{"compound": "single Br atom inserted into amorphous TaN", "system": "mean of the per-cell values", "method": "r²SCAN on a learned potential's geometries", "remark": "a learned potential made the glass", "mean hop length along the easiest endless path [Å]": 1.0}
{"compound": "zinc-blende aluminum arsenide", "system": "arsenic vacancy defect next to hydrogen at an interstitial site (Vac_As–H_i), defect charge of +2", "method": "r2SCAN", "QTAIM charge of a single Al atom 2.0 Å away from the defect centre [e]": 2.04, "mean Bader charge per atom for 3 Al atoms lying 3.1 Å from the defect center [e]": 1.89, "mean Bader charge per atom for 3 As atoms lying 3.7 Å from the defect center [e]": -1.99, "mean Bader charge per atom for 5 As atoms lying 4.1 Å from the defect center [e]": -1.99, "mean Bader charge per atom for 3 As atoms lying 4.3 Å from the defect center [e]": -1.99}